Simulation summary

* trigonal Al2CsHgI8 (P-3, No. 147): r2SCAN+rVV10 electron mass (in the ab plane) 2.3 m_e, electron mass (along c) 21 m_e
* trigonal Bi2Pb2S3Se2 (P-3m1, No. 164): r2SCAN+rVV10 electron mass (in the ab plane) 0.17 m_e, electron mass (along c) 0.61 m_e
* orthorhombic BrLaTe (Pnma, No. 62): r2SCAN+rVV10 electron mass (along b) 0.47 m_e, electron mass (along a) 0.56 m_e, electron mass (along c) 0.70 m_e
* PaI4F (I4/m): r2SCAN+rVV10 electron mass (along c) 24 m_e
* orthorhombic FeLaMnO6Sr (Pmma, No. 51): r2SCAN+U electron mass (along b) 0.26 m_e, electron mass (along a) 3.3 m_e, electron mass (along c) 27 m_e
* K3AuSn4 (Pmmn): r2SCAN meta-GGA electron mass (along a) 0.21 m_e, electron mass (along c) 0.37 m_e, electron mass (along b) 1.2 m_e
* Y6OsO12 (R-3): r2SCAN meta-GGA electron mass (in the ab plane) 6.5 m_e, electron mass (along c) 7.2 m_e
* hexagonal CsGdTe2 (P6_3/mmc, No. 194): r2SCAN+rVV10 electron mass (in the ab plane) 0.53 m_e, electron mass (along c) 0.68 m_e
* triclinic Cr3Mn3O16V2 (P1, No. 1): r2SCAN+U electron mass (at 4° from a) 5.8 m_e, electron mass (at 4° from the normal to the ac plane) 17 m_e
* EuOF (R-3m): r2SCAN meta-GGA electron mass (in the ab plane) 7.8 m_e
* hexagonal CrMn3O8 (P6_3mc, No. 186): r2SCAN+U electron mass (in the ab plane) 8.7 m_e, electron mass (along c) 2.8 m_e
* monoclinic C7H5ClN2O3 (P2_1/c, No. 14): r2SCAN+rVV10 electron mass (along b) 10 m_e, electron mass (at 13° from c) 38 m_e
* monoclinic Cl2Cs2I4Np (C2/m, No. 12): r2SCAN+rVV10 electron mass (along a) 9.9 m_e, electron mass (along b) 21 m_e
* monoclinic N4Sr3W (C2/c, No. 15): r2SCAN meta-GGA electron mass (at 15° from c) 0.78 m_e, electron mass (at 15° from the normal to the bc plane) 0.93 m_e, electron mass (along b) 1.1 m_e
* orthorhombic CsO6TaU (Imma, No. 74): r2SCAN meta-GGA electron mass (along b) 10 m_e
* monoclinic Ba2CdCl6 (P2_1/c, No. 14): r2SCAN+rVV10 electron mass (along b) 0.62 m_e, electron mass (at 15° from c) 0.65 m_e, electron mass (at 15° from the normal to the bc plane) 0.74 m_e
* orthorhombic AsK2P2 (Fmmm, No. 69): r2SCAN+rVV10 electron mass (along a) 0.54 m_e, electron mass (along c) 1.1 m_e, electron mass (along b) 2.9 m_e
* triclinic Br2F4RuTl2 (P-1, No. 2): r2SCAN meta-GGA electron mass (along [101]) 4.6 m_e
* OsC3O3Cl2 (C2/m): r2SCAN+rVV10 electron mass (at 6° from a) 1.6 m_e, electron mass (along b) 6.9 m_e, electron mass (at 6° from the normal to the ab plane) 6.9 m_e
* tetragonal Ba2BrEuO3 (P4/nmm, No. 129): r2SCAN meta-GGA electron mass (in the ab plane) 4.8 m_e
* monoclinic CoCuF6Na2 (P2_1/c, No. 14): r2SCAN+U electron mass (at 10° from c) 6.2 m_e, electron mass (along b) 6.5 m_e, electron mass (at 10° from the normal to the bc plane) 11 m_e
* triclinic Au2BaGeS3Se (P1, No. 1): r2SCAN+rVV10 electron mass (at 8° from a) 0.26 m_e, electron mass (at 7° from [1−1−1]) 0.35 m_e, electron mass (at 5° from [01−1]) 0.43 m_e
* monoclinic SiAs (C2/m): r2SCAN+rVV10 electron mass (at 11° from the normal to the ab plane) 0.27 m_e, electron mass (along b) 0.41 m_e, electron mass (at 11° from a) 0.76 m_e
* monoclinic BiNO5Sr (Cm, No. 8): r2SCAN meta-GGA electron mass (along b) 2.4 m_e, electron mass (at 8° from the normal to the ab plane) 3.2 m_e, electron mass (at 8° from a) 14 m_e
* β-dizinc pyrophosphate (C2/m, No. 12): r2SCAN meta-GGA electron mass (along b) 0.42 m_e, electron mass (at 34° from the normal to the bc plane) 0.42 m_e, electron mass (at 34° from c) 0.49 m_e
* BaAuPuS3 (Cmcm): r2SCAN meta-GGA electron mass (along c) 4.5 m_e, electron mass (along a) 7.9 m_e, electron mass (along b) 30 m_e
* Ag2CrF7 (C2/c): r2SCAN+U electron mass (at 3° from the normal to the bc plane) 3.8 m_e, electron mass (along b) 13 m_e, electron mass (at 3° from c) 15 m_e
* LiYI4 (C2/m): r2SCAN+rVV10 electron mass (along b) 0.34 m_e
* monoclinic Ca2HfO6V (C2/m, No. 12): r2SCAN+U electron mass (at 3° from the normal to the bc plane) 0.87 m_e, electron mass (along b) 1.7 m_e, electron mass (at 3° from c) 1.7 m_e
* ericlaxmanite (As2Cu4O9): r2SCAN meta-GGA electron mass (at 7° from c) 4.2 m_e, electron mass (at 10° from b) 5.1 m_e, electron mass (at 9° from the normal to the bc plane) 18 m_e
* hexagonal H9MnNa2 (P-62m, No. 189): r2SCAN meta-GGA electron mass (in the ab plane) 5.6 m_e, electron mass (along c) 2.1 m_e
* monoclinic Fe3Li4O12Te (P2, No. 3): r2SCAN+U electron mass (at 19° from the normal to the ab plane) 3.8 m_e, electron mass (at 19° from a) 24 m_e